Simulation summary

amorphous Ga-Zn mixed oxide with a molar Ga-to-Zn ratio of 1:2, O atom (bonded to 1 Ga and 3 Zn at 1.86 to 2.16 Å) (the lower in coupling of 2 such), defect-free, quenched sample 4 by HSE06 on r2SCAN geometries (remark: such values missed their lab check; a learned potential made the glass) => quadrupole coupling C_Q of ¹⁷O -3.60 MHz
amorphous Ga-Zn mixed oxide with a molar Ga-to-Zn ratio of 2:1, O atom (bonded to 2 Ga and 1 Zn; 3.22 Å from the defect) at interstitial H (charge -1; as a hydroxyl; nearest metals Ga at 2.4 Å, Zn at 2.5 Å, Zn at 3.1 Å, Ga at 3.1 Å and Zn at 3.2 Å) by LAK on r2SCAN geometries (remark: such values missed their lab check; a learned potential made the glass; it may ionize in a larger cell; metals trap two of the electrons) => quadrupole coupling C_Q of ¹⁷O 4.28 MHz
amorphous In-Zn oxide (In:Zn = 1:5), O atom (bonded to 1 In and 3 Zn; 3.51 Å from the defect) at an O vacancy holding two H (charge +2; as one H on metal and a hydroxyl; the missing O was bonded to 2 In and 2 Zn; nearest metals Zn at 1.9 Å, Zn at 1.9 Å, In at 2.6 Å, In at 2.9 Å and Zn at 3.3 Å) by LAK on r2SCAN geometries (remark: such values missed their lab check; a learned potential made the glass; the sign means little, as η is near 1) => quadrupole coupling C_Q of ¹⁷O 2.43 MHz
amorphous In-Ga-Zn oxide (In:Ga:Zn = 2:3:1), O atom (bonded to 2 In and 1 Ga; 1.70 Å from the defect) at interstitial H (charge -1; as a hydroxyl; nearest metals Ga at 2.5 Å, In at 2.7 Å, In at 2.8 Å, In at 3.0 Å and Ga at 3.0 Å) by HSE06 on r2SCAN geometries (remark: such values missed their lab check; a learned potential made the glass; it may ionize in a larger cell; metals trap two of the electrons, and in HSE06 such forms are almost never as stable as charge +1) => quadrupole coupling C_Q of ¹⁷O -3.37 MHz
a-In–Ga–Zn–O with cation ratio In:Ga:Zn = 1:4:1, O atom (of a hydroxyl; neighbours Ga at 1.98 Å (which has 5 O), In at 2.29 Å (6 O); H at 0.966 Å; 0.97 Å from the defect) at interstitial H (charge -1; as a hydroxyl; nearest metals Ga at 2.4 Å, Ga at 2.4 Å, Ga at 2.5 Å, In at 2.6 Å and Ga at 2.8 Å) by HSE06 on r2SCAN geometries (remark: such values missed their lab check; a learned potential made the glass; metals trap two of the electrons, and in HSE06 such forms are almost never as stable as charge +1; includes a lasting rearrangement of the glass) => quadrupole coupling C_Q of ¹⁷O -6.77 MHz, field-gradient asymmetry η 0.56
amorphous In-Ga mixed oxide with a molar In-to-Ga ratio of 1:2, O atom (bonded to 1 In and 2 Ga; 2.34 Å from the defect) at an O vacancy holding one H (charge -1; as H on metal; the missing O was bonded to 3 Ga; nearest metals Ga at 1.6 Å, In at 2.2 Å, Ga at 2.3 Å, Ga at 2.9 Å and Ga at 3.4 Å) by HSE06 on r2SCAN geometries (remark: such values missed their lab check; a learned potential made the glass; metals trap two of the electrons, and in HSE06 such forms are almost never as stable as charge +1) => quadrupole coupling C_Q of ¹⁷O 5.34 MHz
amorphous Ga-Zn mixed oxide with a molar Ga-to-Zn ratio of 1:1, O atom (bonded to 2 Ga and 1 Zn at 1.85 to 1.98 Å), defect-free, quenched sample 8 by HSE06 on r2SCAN geometries (remark: such values missed their lab check; a learned potential made the glass) => quadrupole coupling C_Q of ¹⁷O 4.02 MHz
glassy Ga₂O₃, O atom (neighbours Ga at 1.83 Å (which has 5 O), Ga at 1.92 Å (5 O), Ga at 1.93 Å (5 O); 2.35 Å from the defect) at interstitial H (charge -1; as H on metal; nearest metals Ga at 1.6 Å, Ga at 2.0 Å, Ga at 2.7 Å, Ga at 2.9 Å and Ga at 2.9 Å) by HSE06 on r2SCAN geometries (remark: such values missed their lab check; a learned potential made the glass; usually not the lowest form at this charge) => quadrupole coupling C_Q of ¹⁷O 5.50 MHz, field-gradient asymmetry η 0.17
amorphous In-Ga mixed oxide with a molar In-to-Ga ratio of 3:1, O atom (bonded to 3 In and 1 Ga; 2.88 Å from the defect) at interstitial H (charge -1; as a hydroxyl; nearest metals In at 2.4 Å, Ga at 2.6 Å, In at 2.6 Å, In at 2.7 Å and In at 2.8 Å) by LAK on r2SCAN geometries (remark: such values missed their lab check; a learned potential made the glass; it may ionize in a larger cell; metals trap two of the electrons, and in HSE06 such forms are almost never as stable as charge +1) => quadrupole coupling C_Q of ¹⁷O -2.50 MHz
amorphous Ga-Zn oxide (Ga:Zn = 5:1), O atom (bonded to 3 Ga at 1.88 to 1.95 Å), defect-free, quenched sample 4 by DFT (r2SCAN) (remark: such values missed their lab check; a learned potential made the glass) => quadrupole coupling C_Q of ¹⁷O 6.21 MHz, field-gradient asymmetry η 0.30
glassy In₂O₃, O atom (of a hydroxyl; neighbours In at 2.24 Å (which has 5 O), In at 2.33 Å (6 O), In at 2.34 Å (6 O); H at 0.971 Å; 0.97 Å from the defect) at interstitial H (charge -1; as a hydroxyl; nearest metals In at 2.5 Å, In at 2.6 Å, In at 2.6 Å, In at 2.7 Å and In at 3.0 Å) by DFT (r2SCAN) (remark: such values missed their lab check; a learned potential made the glass; it may ionize in a larger cell; metals trap two of the electrons, and in HSE06 such forms are almost never as stable as charge +1; includes a lasting rearrangement of the glass) => quadrupole coupling C_Q of ¹⁷O -5.31 MHz, field-gradient asymmetry η 0.30
amorphous Ga-Zn mixed oxide with a molar Ga-to-Zn ratio of 1:5, O atom (bonded to 4 Zn; 2.67 Å from the defect) at an O vacancy holding one H (charge -1; as H on metal; the missing O was bonded to 1 Ga and 3 Zn; nearest metals Ga at 1.6 Å, Zn at 1.8 Å, Zn at 2.1 Å, Zn at 2.7 Å and Ga at 3.2 Å) by DFT (r2SCAN) (remark: such values missed their lab check; a learned potential made the glass; metals trap two of the electrons, and in HSE06 such forms are almost never as stable as charge +1) => quadrupole coupling C_Q of ¹⁷O -2.96 MHz, field-gradient asymmetry η 0.88
a-In–Ga–Zn–O with cation ratio In:Ga:Zn = 2:1:1, O atom (bonded to 3 In and 1 Ga; 2.92 Å from the defect) at two interstitial H from a split H2 (charge 0; as one H on metal and a hydroxyl; the metals nearest to either H are In at 1.7 Å, Zn at 2.5 Å, Ga at 2.6 Å, In at 2.6 Å and Ga at 3.0 Å) by HSE06 on r2SCAN geometries (remark: such values missed their lab check; a learned potential made the glass; the structure isn't a minimum in HSE06) => quadrupole coupling C_Q of ¹⁷O 1.41 MHz
a-InGaZnO₄ (cooling rate 3 K/ps), O atom (bonded to 2 Ga and 1 Zn; 3.41 Å from the defect) at an O vacancy (charge +2; the missing O was bonded to 1 Ga and 2 Zn; nearest metals Zn at 2.1 Å, Ga at 2.1 Å, Zn at 2.9 Å, In at 2.9 Å and Ga at 3.1 Å) by HSE06 on r2SCAN geometries (remark: such values missed their lab check; a learned potential made the glass; includes a lasting rearrangement of the glass) => quadrupole coupling C_Q of ¹⁷O 4.73 MHz
amorphous In-Zn mixed oxide with a molar In-to-Zn ratio of 1:2, O atom (bonded to 1 In and 3 Zn; 3.42 Å from the defect) at an O vacancy (charge 0; the missing O was bonded to 2 In and 2 Zn; nearest metals Zn at 2.1 Å, Zn at 2.2 Å, In at 2.3 Å, In at 2.6 Å and Zn at 3.3 Å) by LAK on r2SCAN geometries (remark: such values missed their lab check; a learned potential made the glass) => quadrupole coupling C_Q of ¹⁷O 1.45 MHz
amorphous In-Ga-Zn oxide (In:Ga:Zn = 3:1:2), O atom (bonded to 3 In and 1 Zn; 2.38 Å from the defect) at an O vacancy (charge +2; the missing O was bonded to 2 In, 1 Ga and 1 Zn; nearest metals In at 1.9 Å, Ga at 2.0 Å, In at 2.6 Å, In at 2.9 Å and Zn at 3.2 Å) by DFT (r2SCAN) (remark: such values missed their lab check; a learned potential made the glass; includes a lasting rearrangement of the glass) => quadrupole coupling C_Q of ¹⁷O 0.95 MHz, field-gradient asymmetry η 0.78